Relaxed structures from a DFT study of these cases:
- N on Si's site with added H near the interface of pseudomorphic Si0.75Ge0.25 on Si(001)
- N on Si's site near the interface of pseudomorphic Si0.75Ge0.25 on Si(001)

They can include metastable forms and reference structures, such as a clean host or a free molecule. Learned potentials proposed many of the starting structures, and made any amorphous part.

A periodic cell (Ge30HNSi209, charge -2), relaxed in r2SCAN:
241
Lattice="12.174 0 0 0 12.174 0 0 0 32.9198" pbc="T T T"
Si 7.917 0.592 0.69
Si 11.561 1.851 0.694
Si 3.032 3.032 0.713
Si 6.68 4.285 0.692
Ge 10.339 5.477 0.714
Si 1.819 6.683 0.7
Si 5.468 7.92 0.687
Ge 9.131 9.126 0.704
Ge 0.629 10.299 0.693
Si 4.265 11.56 0.718
Si 6.107 6.117 2.046
Ge 0.013 0.018 2.086
Si 3.654 1.213 2.081
Ge 7.312 2.438 2.083
Si 10.963 3.635 2.102
Si 2.396 4.857 2.055
Si 9.755 7.312 2.127
Si 1.223 8.467 2.115
Si 4.85 9.719 2.074
Si 8.483 10.962 2.078
Ge 4.24 5.522 3.413
Si 7.912 6.712 3.435
Si 6.678 10.311 3.427
Si 1.856 0.61 3.469
Si 5.467 1.795 3.455
Si 9.167 3.024 3.48
Si 0.591 4.284 3.456
Si 11.579 7.889 3.501
Si 3.036 9.121 3.463
Ge 10.313 11.552 3.496
Ge 4.853 3.657 4.835
Ge 8.533 4.88 4.844
Si 7.294 8.502 4.808
Si 2.46 10.961 4.809
Si 6.102 12.131 4.778
Si 9.738 1.23 4.887
Ge 1.183 2.442 4.858
Si 0.001 6.067 4.885
Si 3.614 7.319 4.859
Si 10.976 9.708 4.855
Si 4.288 11.568 6.143
Si 7.896 0.583 6.166
Si 3.013 3.07 6.235
Si 6.691 4.263 6.225
Ge 5.48 7.877 6.242
Ge 9.131 9.078 6.227
Ge 0.635 10.373 6.241
Si 11.534 1.819 6.289
Si 10.364 5.445 6.272
Si 1.83 6.672 6.251
Si 3.893 1.286 7.447
Si 7.056 2.322 7.463
Si 2.408 4.848 7.648
Si 6.048 6.017 7.648
Si 9.708 7.235 7.638
Si 1.228 8.502 7.602
Ge 4.931 9.807 7.627
Ge 8.562 10.985 7.64
Si 0.129 0.069 7.669
Si 10.828 3.597 7.667
N 5.462 1.833 8.024
Si 2.062 0.702 8.963
H 5.311 2.269 8.968
Si 8.894 2.934 8.973
Si 0.549 4.231 8.998
Si 7.878 6.64 8.992
Ge 11.557 7.913 9.009
Ge 3.034 9.161 9.016
Si 10.442 11.606 9.019
Si 4.255 5.364 9.051
Si 6.716 10.468 9.074
Ge 6.088 0.239 10.37
Si 9.696 1.201 10.377
Si 1.294 2.456 10.359
Si 8.432 4.808 10.356
Si 0.015 6.061 10.386
Ge 3.671 7.25 10.396
Ge 7.301 8.536 10.366
Si 10.967 9.773 10.409
Si 2.437 11.025 10.384
Si 4.867 3.601 10.51
Ge 11.594 1.797 11.712
Ge 10.295 5.484 11.716
Si 7.941 0.596 11.82
Si 3.032 3.086 11.817
Si 6.666 4.272 11.811
Si 1.811 6.668 11.787
Si 5.501 7.875 11.799
Si 9.139 9.166 11.773
Si 0.635 10.366 11.751
Ge 4.283 11.596 11.779
Si 7.337 2.447 13.139
Si 9.693 7.329 13.125
Si 1.248 8.533 13.107
Si 3.605 1.238 13.158
Ge 10.962 3.652 13.168
Si 2.423 4.88 13.188
Si 6.112 6.082 13.187
Ge 4.875 9.709 13.192
Si 8.547 10.963 13.176
Si 0.007 12.142 13.154
Si 1.823 0.575 14.519
Ge 5.477 1.835 14.524
Si 9.101 3.073 14.542
Si 0.627 4.274 14.544
Si 4.264 5.488 14.534
Si 7.915 6.722 14.548
Ge 11.556 7.947 14.491
Si 10.368 11.549 14.528
Si 3.02 9.098 14.556
Si 6.735 10.352 14.555
Ge 9.726 1.22 15.912
Ge 1.224 2.42 15.919
Si 4.871 3.684 15.922
Si 8.52 4.894 15.911
Ge 0.001 6.086 15.941
Si 3.655 7.294 15.919
Si 7.32 8.535 15.924
Si 10.959 9.766 15.927
Si 2.427 10.94 15.901
Si 6.087 12.155 15.919
Si 7.882 0.597 17.301
Si 11.558 1.829 17.319
Si 3.074 3.055 17.297
Si 6.698 4.279 17.276
Si 10.317 5.477 17.309
Si 1.857 6.7 17.313
Si 5.484 7.92 17.272
Si 9.139 9.14 17.287
Si 0.614 10.352 17.285
Si 4.253 11.554 17.266
Si 3.662 1.212 18.637
Si 7.298 2.444 18.64
Si 6.088 6.097 18.642
Si 4.867 9.738 18.639
Si 10.948 3.657 18.664
Si 2.439 4.865 18.661
Si 9.734 7.313 18.655
Si 1.225 8.528 18.652
Si 8.521 10.956 18.655
Si 0.001 12.171 18.656
Si 1.833 0.611 20.005
Si 5.479 1.827 20.006
Si 9.121 3.043 20.012
Si 0.607 4.264 20.015
Si 4.267 5.482 20.011
Si 7.908 6.705 20.013
Si 11.569 7.914 20.008
Si 3.048 9.136 20.012
Si 6.692 10.345 20.007
Si 10.348 11.565 20.015
Si 6.089 0.001 21.366
Si 9.736 1.218 21.372
Si 1.218 2.434 21.369
Si 4.87 3.653 21.369
Si 8.517 4.872 21.369
Si 0 6.09 21.372
Si 3.653 7.307 21.371
Si 7.297 8.524 21.376
Si 10.956 9.737 21.371
Si 2.438 10.961 21.37
Si 7.912 0.606 22.731
Si 11.565 1.827 22.728
Si 3.042 3.047 22.728
Si 6.694 4.261 22.73
Si 10.345 5.479 22.728
Si 1.826 6.699 22.731
Si 5.474 7.915 22.736
Si 9.128 9.13 22.73
Si 0.608 10.351 22.728
Si 4.263 11.569 22.729
Si 12.17 0.001 24.09
Si 3.651 1.22 24.088
Si 7.303 2.433 24.089
Si 10.956 3.653 24.089
Si 2.432 4.871 24.089
Si 6.084 6.086 24.091
Si 9.736 7.303 24.09
Si 1.216 8.525 24.09
Si 4.867 9.742 24.091
Si 8.52 10.956 24.092
Si 1.824 0.612 25.448
Si 5.477 1.826 25.449
Si 9.13 3.041 25.449
Si 4.259 5.477 25.449
Si 11.563 7.914 25.449
Si 3.041 9.134 25.45
Si 0.607 4.263 25.45
Si 7.912 6.693 25.451
Si 6.694 10.348 25.451
Si 10.346 11.567 25.453
Si 6.084 -0.001 26.811
Si 9.737 1.218 26.813
Si 1.216 2.436 26.81
Si 4.867 3.65 26.809
Si 8.517 4.864 26.809
Si 12.171 6.087 26.81
Si 3.65 7.305 26.805
Si 7.303 8.52 26.809
Si 10.955 9.739 26.81
Si 2.433 10.96 26.809
Si 7.908 0.61 28.171
Si 11.565 1.829 28.172
Si 3.043 3.042 28.171
Si 6.691 4.255 28.171
Si 10.343 5.472 28.167
Si 1.826 6.696 28.166
Si 5.476 7.909 28.164
Si 9.127 9.132 28.169
Si 0.609 10.349 28.167
Si 4.257 11.566 28.172
Si 0.003 0.001 29.529
Si 3.65 1.218 29.537
Si 7.295 2.431 29.537
Si 10.952 3.652 29.538
Si 2.432 4.869 29.527
Si 6.075 6.081 29.526
Si 9.73 7.3 29.521
Si 1.22 8.523 29.526
Si 4.871 9.734 29.522
Si 8.52 10.96 29.532
Si 1.825 0.606 30.897
Si 5.472 1.825 30.907
Si 9.122 3.039 30.895
Si 0.611 4.261 30.892
Si 4.252 5.474 30.895
Si 7.9 6.695 30.879
Si 11.562 7.905 30.87
Si 3.051 9.123 30.886
Si 6.691 10.351 30.886
Si 10.352 11.572 30.886
Si 8.491 4.868 32.238
Si 0.011 6.095 32.239
Si 7.279 8.515 32.234
Si 10.958 9.731 32.213
Si 2.471 10.954 32.242
Si 9.741 1.216 32.259
Si 1.216 2.435 32.255
Si 4.854 3.652 32.268
Si 3.643 7.297 32.258
Si 6.085 12.167 32.263

A periodic cell (Ge30HNSi209), relaxed in r2SCAN:
241
Lattice="12.174 0 0 0 12.174 0 0 0 32.9198" pbc="T T T"
Si 7.926 0.563 0.696
Si 11.572 1.825 0.711
Si 3.048 2.998 0.717
Si 6.694 4.25 0.699
Ge 10.369 5.434 0.743
Si 1.839 6.648 0.713
Si 5.482 7.885 0.706
Ge 9.134 9.079 0.732
Ge 0.642 10.278 0.703
Si 4.276 11.532 0.722
Si 3.671 1.183 2.09
Ge 7.325 2.406 2.094
Si 11 3.595 2.149
Si 2.413 4.812 2.069
Si 6.118 6.07 2.064
Si 1.24 8.44 2.112
Si 4.865 9.693 2.081
Si 8.493 10.933 2.086
Ge 0.031 12.171 2.1
Si 9.753 7.25 2.159
Ge 4.255 5.459 3.433
Si 6.69 10.287 3.44
Si 1.88 0.582 3.488
Si 5.486 1.753 3.47
Si 9.175 2.989 3.498
Si 0.651 4.218 3.514
Si 7.908 6.624 3.484
Si 11.599 7.847 3.491
Si 3.052 9.091 3.467
Ge 10.326 11.523 3.497
Si 3.611 7.269 4.84
Si 7.306 8.462 4.796
Si 11.002 9.673 4.834
Si 2.482 10.933 4.818
Si 6.122 12.105 4.808
Si 9.762 1.202 4.891
Ge 4.872 3.596 4.869
Ge 8.496 4.775 4.938
Si 0.008 6.028 4.88
Ge 1.289 2.383 4.958
Si 7.922 0.571 6.186
Si 1.83 6.635 6.241
Ge 5.488 7.801 6.196
Ge 9.162 9.026 6.189
Ge 0.647 10.347 6.231
Si 4.3 11.548 6.169
Si 11.557 1.798 6.291
Si 10.372 5.413 6.27
Si 3.157 2.972 6.393
Si 6.644 4.101 6.368
Si 6.056 5.985 7.648
Si 9.723 7.21 7.623
Si 1.225 8.473 7.588
Ge 4.908 9.719 7.563
Ge 8.617 10.938 7.58
Si 0.127 0.044 7.656
Si 4.045 1.145 7.695
Si 7.049 2.137 7.688
Si 10.858 3.587 7.66
Si 2.416 4.827 7.652
N 5.675 1.264 8.452
Si 6.752 10.32 8.926
Si 2.026 0.687 8.986
Si 8.946 2.952 8.991
Si 0.553 4.24 9.004
Si 4.214 5.486 9.029
Si 7.886 6.632 8.971
Ge 11.555 7.909 8.999
Ge 3.016 9.169 8.994
Si 10.446 11.59 9.008
H 5.181 2.648 9.849
Ge 6.078 0.126 10.053
Si 9.744 1.22 10.351
Si 1.281 2.469 10.36
Si 8.444 4.829 10.356
Si 0.01 6.073 10.383
Ge 3.636 7.318 10.424
Ge 7.312 8.505 10.366
Si 10.957 9.768 10.398
Si 2.371 11.01 10.361
Si 4.785 3.853 10.597
Ge 4.239 11.711 11.64
Si 7.869 0.712 11.655
Ge 11.597 1.82 11.726
Ge 10.292 5.519 11.719
Si 6.68 4.374 11.839
Si 1.781 6.71 11.796
Si 5.487 7.932 11.79
Si 9.124 9.191 11.758
Si 0.598 10.372 11.758
Si 2.964 3.15 11.852
Si 3.599 1.294 13.13
Si 7.295 2.496 13.102
Si 9.683 7.367 13.125
Si 1.223 8.565 13.118
Ge 4.89 9.825 13.109
Si 8.459 11.037 13.067
Si 12.167 12.164 13.147
Ge 10.947 3.682 13.164
Si 2.389 4.945 13.214
Si 6.088 6.166 13.213
Si 1.817 0.6 14.498
Ge 5.463 1.868 14.514
Si 9.078 3.093 14.515
Si 4.247 5.533 14.545
Ge 11.536 7.98 14.498
Si 3.027 9.176 14.502
Si 6.719 10.41 14.525
Si 10.301 11.603 14.461
Si 0.599 4.306 14.554
Si 7.91 6.766 14.552
Si 6.072 0.018 15.911
Ge 9.703 1.25 15.894
Ge 1.219 2.446 15.905
Si 4.861 3.718 15.915
Si 8.501 4.916 15.893
Ge 12.157 6.121 15.944
Si 3.651 7.365 15.89
Si 7.305 8.586 15.904
Si 10.906 9.818 15.885
Si 2.419 10.977 15.887
Si 0.58 10.39 17.245
Si 7.869 0.626 17.295
Si 11.546 1.85 17.298
Si 3.064 3.082 17.288
Si 6.689 4.304 17.27
Si 10.3 5.496 17.298
Si 1.852 6.75 17.289
Si 5.475 7.962 17.259
Si 9.119 9.176 17.276
Si 4.241 11.585 17.259
Si 12.162 0.022 18.641
Si 3.652 1.24 18.634
Si 7.289 2.469 18.637
Si 10.938 3.676 18.649
Si 2.436 4.906 18.64
Si 6.077 6.129 18.629
Si 9.717 7.34 18.639
Si 1.199 8.568 18.628
Si 4.856 9.77 18.635
Si 8.505 10.984 18.652
Si 1.821 0.63 19.994
Si 5.472 1.847 20.003
Si 9.116 3.059 20.007
Si 0.603 4.288 19.995
Si 4.261 5.505 20.001
Si 7.898 6.726 20.003
Si 11.555 7.935 19.993
Si 3.029 9.161 19.995
Si 6.68 10.367 20.007
Si 10.339 11.583 20.006
Si 6.081 0.02 21.367
Si 9.731 1.233 21.368
Si 1.212 2.456 21.356
Si 4.864 3.673 21.363
Si 8.511 4.89 21.36
Si 12.167 6.108 21.359
Si 3.641 7.329 21.359
Si 7.29 8.541 21.371
Si 10.947 9.754 21.363
Si 2.429 10.98 21.364
Si 7.91 0.615 22.73
Si 11.563 1.838 22.722
Si 3.038 3.056 22.722
Si 6.692 4.271 22.726
Si 10.343 5.489 22.72
Si 1.82 6.708 22.723
Si 5.466 7.925 22.728
Si 9.124 9.14 22.728
Si 0.603 10.359 22.723
Si 4.256 11.579 22.727
Si 12.17 0.009 24.086
Si 3.647 1.228 24.087
Si 7.302 2.441 24.088
Si 10.953 3.661 24.085
Si 2.429 4.878 24.085
Si 6.081 6.094 24.087
Si 9.735 7.31 24.087
Si 1.213 8.531 24.087
Si 4.864 9.749 24.09
Si 8.518 10.962 24.092
Si 1.824 0.61 25.448
Si 5.477 1.825 25.448
Si 9.131 3.041 25.448
Si 0.607 4.261 25.448
Si 4.259 5.476 25.448
Si 7.912 6.693 25.448
Si 11.563 7.912 25.449
Si 3.042 9.131 25.45
Si 6.694 10.346 25.452
Si 10.348 11.566 25.452
Si 9.739 1.215 26.815
Si 1.216 2.432 26.812
Si 4.869 3.647 26.81
Si 8.52 4.862 26.811
Si -0.001 6.084 26.812
Si 3.653 7.3 26.808
Si 7.307 8.516 26.811
Si 10.957 9.736 26.812
Si 2.434 10.956 26.811
Si 6.085 12.17 26.813
Si 7.913 0.597 28.175
Si 11.568 1.815 28.178
Si 3.047 3.031 28.172
Si 6.696 4.244 28.173
Si 10.349 5.462 28.172
Si 1.831 6.685 28.171
Si 5.484 7.896 28.169
Si 9.134 9.12 28.175
Si 0.613 10.336 28.173
Si 4.261 11.554 28.176
Si 3.654 1.205 29.54
Si 7.303 2.417 29.54
Si 10.96 3.638 29.543
Si 2.44 4.856 29.532
Si 6.088 6.066 29.535
Si 9.74 7.286 29.531
Si 1.226 8.508 29.534
Si 4.878 9.719 29.529
Si 8.525 10.945 29.539
Si 0.006 12.157 29.537
Si 1.831 0.586 30.902
Si 5.48 1.803 30.907
Si 9.133 3.017 30.901
Si 0.622 4.241 30.898
Si 4.264 5.453 30.9
Si 7.917 6.668 30.894
Si 11.572 7.884 30.885
Si 3.062 9.1 30.895
Si 6.7 10.325 30.896
Si 10.357 11.546 30.901
Si 7.287 8.486 32.249
Si 10.961 9.702 32.238
Si 2.48 10.933 32.246
Si 9.751 1.194 32.271
Si 1.224 2.412 32.265
Si 4.866 3.627 32.271
Si 8.514 4.838 32.258
Si 0.026 6.071 32.254
Si 3.658 7.272 32.27
Si 6.093 12.145 32.267

A periodic cell (Ge30HNSi209), relaxed in r2SCAN:
241
Lattice="12.174 0 0 0 12.174 0 0 0 32.9198" pbc="T T T"
Si 7.941 0.607 0.7
Si 11.605 1.86 0.703
Si 3.067 3.042 0.725
Si 6.707 4.295 0.704
Ge 10.39 5.482 0.734
Si 1.862 6.709 0.746
Si 5.489 7.936 0.728
Ge 9.146 9.157 0.715
Ge 0.672 10.318 0.693
Si 4.298 11.577 0.728
Ge 0.078 0.032 2.09
Si 3.697 1.228 2.098
Ge 7.341 2.453 2.096
Si 11.038 3.638 2.126
Si 2.441 4.859 2.082
Si 6.131 6.116 2.072
Si 9.793 7.338 2.111
Si 1.278 8.522 2.149
Si 4.885 9.756 2.11
Si 8.498 10.99 2.107
Si 7.953 6.748 3.418
Si 1.915 0.621 3.499
Si 5.504 1.81 3.485
Si 9.214 3.044 3.462
Si 0.673 4.262 3.516
Ge 4.276 5.499 3.466
Si 11.614 7.912 3.486
Si 3.086 9.194 3.531
Si 6.689 10.373 3.492
Ge 10.371 11.563 3.47
Si 9.822 1.247 4.838
Ge 8.603 4.923 4.803
Si 7.317 8.524 4.804
Si 11.004 9.723 4.843
Si 6.118 0.027 4.881
Ge 4.912 3.631 4.915
Si 0.042 6.093 4.86
Si 3.636 7.333 4.853
Si 2.54 11.052 4.927
Ge 1.326 2.42 4.952
Si 8.003 0.645 6.141
Si 6.795 4.31 6.196
Si 10.417 5.49 6.247
Si 1.847 6.694 6.234
Ge 5.499 7.873 6.219
Ge 9.149 9.102 6.217
Ge 0.649 10.38 6.242
Si 11.59 1.834 6.273
Si 3.159 3.01 6.432
Si 4.335 11.734 6.369
Si 7.54 2.507 7.441
Si 11.027 3.679 7.621
Si 2.452 4.887 7.626
Si 6.098 6.027 7.626
Si 9.723 7.261 7.621
Si 1.213 8.496 7.595
Ge 4.87 9.77 7.599
Ge 8.531 11.012 7.609
Si 12.167 0.026 7.652
Si 3.784 1.289 8.01
H 6.384 2.114 8.264
Si 1.797 0.593 9.041
Si 9.203 3.087 8.961
Si 0.648 4.263 9.009
Si 4.31 5.276 8.982
Si 7.883 6.704 8.974
Ge 11.55 7.916 9.007
Ge 3.018 9.078 9.018
Si 6.639 10.496 8.974
Si 10.358 11.589 9.029
N 4.819 1.683 9.439
Ge 5.843 0.213 10.311
Si 9.678 1.239 10.342
Si 4.758 3.277 10.273
Si 8.443 4.853 10.327
Si 1.188 2.423 10.389
Si 0 6.061 10.382
Ge 3.67 7.149 10.397
Ge 7.255 8.595 10.36
Si 10.914 9.76 10.408
Si 2.329 10.92 10.395
Si 6.599 4.13 11.626
Si 7.822 0.695 11.689
Ge 10.276 5.501 11.723
Ge 11.515 1.791 11.758
Si 2.974 3.02 11.786
Si 1.786 6.647 11.787
Si 5.471 7.854 11.773
Si 9.09 9.169 11.765
Si 0.554 10.316 11.783
Ge 4.132 11.548 11.799
Si 7.282 2.459 13.123
Si 6.045 5.984 13.065
Si 9.652 7.332 13.12
Si 1.203 8.498 13.121
Si 8.434 11.005 13.074
Si 3.542 1.217 13.177
Ge 10.909 3.661 13.178
Si 2.406 4.848 13.156
Ge 4.84 9.676 13.179
Si 12.133 12.126 13.159
Si 1.764 0.558 14.538
Ge 5.433 1.816 14.515
Si 9.052 3.069 14.537
Si 0.603 4.247 14.523
Si 4.237 5.462 14.501
Si 7.85 6.654 14.471
Ge 11.509 7.928 14.497
Si 2.976 9.09 14.549
Si 6.691 10.349 14.525
Si 10.272 11.563 14.473
Ge 9.679 1.214 15.899
Ge 1.186 2.412 15.924
Si 4.84 3.671 15.908
Si 8.475 4.883 15.898
Ge 12.153 6.064 15.924
Si 3.631 7.278 15.89
Si 7.274 8.494 15.855
Si 10.888 9.771 15.884
Si 2.389 10.925 15.902
Si 6.049 12.14 15.909
Si 5.455 7.911 17.245
Si 9.088 9.108 17.246
Si 7.844 0.584 17.292
Si 11.516 1.819 17.311
Si 3.044 3.048 17.29
Si 6.664 4.266 17.27
Si 10.29 5.458 17.287
Si 1.833 6.691 17.292
Si 0.553 10.348 17.256
Si 4.218 11.546 17.262
Si 3.636 1.207 18.633
Si 7.27 2.433 18.635
Si 6.062 6.094 18.63
Si 9.712 7.301 18.632
Si 1.19 8.525 18.625
Si 4.843 9.728 18.625
Si 8.485 10.931 18.63
Si 12.143 12.163 18.645
Si 10.916 3.647 18.655
Si 2.419 4.864 18.653
Si 1.805 0.605 19.995
Si 5.455 1.821 20.004
Si 9.095 3.033 20.008
Si 0.584 4.258 20.002
Si 4.246 5.48 20.005
Si 7.889 6.696 19.997
Si 11.544 7.905 19.992
Si 3.018 9.131 19.991
Si 6.666 10.335 19.999
Si 10.316 11.547 19.996
Si 9.718 1.205 21.361
Si 1.201 2.432 21.36
Si 4.856 3.652 21.364
Si 8.501 4.869 21.362
Si 12.158 6.086 21.362
Si 3.634 7.308 21.361
Si 7.286 8.518 21.366
Si 10.941 9.731 21.36
Si 2.423 10.957 21.36
Si 6.074 12.169 21.361
Si 7.9 0.601 22.728
Si 11.55 1.821 22.72
Si 3.029 3.045 22.723
Si 6.682 4.259 22.729
Si 10.333 5.476 22.722
Si 1.812 6.697 22.724
Si 5.462 7.913 22.726
Si 9.118 9.126 22.726
Si 0.596 10.346 22.721
Si 4.25 11.565 22.724
Si 12.168 0 24.086
Si 3.647 1.221 24.085
Si 7.3 2.433 24.088
Si 10.95 3.651 24.084
Si 2.428 4.872 24.086
Si 6.079 6.088 24.089
Si 9.734 7.302 24.088
Si 1.212 8.524 24.087
Si 4.865 9.742 24.088
Si 8.519 10.955 24.091
Si 1.823 0.613 25.447
Si 5.476 1.827 25.448
Si 0.604 4.264 25.448
Si 4.257 5.479 25.449
Si 11.562 7.915 25.45
Si 3.041 9.134 25.448
Si 9.128 3.043 25.451
Si 7.911 6.694 25.45
Si 6.694 10.347 25.452
Si 10.347 11.568 25.453
Si 6.092 0.003 26.812
Si 9.746 1.223 26.818
Si 1.223 2.443 26.811
Si 4.876 3.655 26.811
Si 8.525 4.87 26.815
Si 0.003 6.091 26.814
Si 3.657 7.309 26.809
Si 7.313 8.523 26.812
Si 10.962 9.743 26.814
Si 2.441 10.964 26.809
Si 7.918 0.612 28.176
Si 11.577 1.839 28.179
Si 3.054 3.051 28.173
Si 6.701 4.261 28.178
Si 10.353 5.48 28.177
Si 1.835 6.704 28.172
Si 5.489 7.911 28.169
Si 9.139 9.136 28.178
Si 0.619 10.355 28.172
Si 4.268 11.57 28.174
Si 0.023 0.012 29.532
Si 3.671 1.228 29.537
Si 7.317 2.438 29.543
Si 2.454 4.882 29.535
Si 6.097 6.089 29.54
Si 9.75 7.308 29.538
Si 1.237 8.533 29.536
Si 4.89 9.74 29.526
Si 8.537 10.966 29.541
Si 10.975 3.665 29.551
Si 1.85 0.618 30.898
Si 5.493 1.833 30.91
Si 9.146 3.046 30.906
Si 0.64 4.28 30.906
Si 4.273 5.488 30.911
Si 7.923 6.7 30.901
Si 11.583 7.92 30.89
Si 3.075 9.13 30.894
Si 6.708 10.354 30.897
Si 10.373 11.586 30.892
Si 10.982 9.754 32.23
Si 2.507 10.97 32.242
Si 6.112 0.005 32.268
Si 9.772 1.227 32.276
Si 1.252 2.448 32.261
Si 4.883 3.662 32.275
Si 8.53 4.873 32.26
Si 0.055 6.119 32.266
Si 3.672 7.315 32.283
Si 7.295 8.523 32.257
